Simulation summary

Within r2SCAN, ordered AuGaSe1.5Te0.5 (C2) (remark: without LO-TO splitting) is found to have a highest Γ-point phonon frequency of 240 cm⁻¹.
Within PBEsol+SOC, NiLaCa2Sr (P4/mmm) is found to have a density of electronic states g(E) within roughly 0.2 eV on either side of the Fermi level of 0.800 states/eV per atom.